Task: estimate the HSE06+D3(BJ) result for a neutral Sc-on-Sb antisite (site 3 of 3) in ScSb3Se6 in P1 (30-atom cell).
Answer: calculated widest gap near the Fermi level 0.928 eV and calculated gap between filled and empty levels 0.928 eV

Task: estimate the HSE06 result for a Na-for-Mg substitution in Mg$_6$O$_8$Ti in Fm-3m (substituted fraction x = 1/24).
Answer: calculated widest gap near the Fermi level 5.036 eV, calculated gap between filled and empty levels 0.157 eV, net spin moment of the cell 1 μB and largest spin moment on one atom 0.130 μB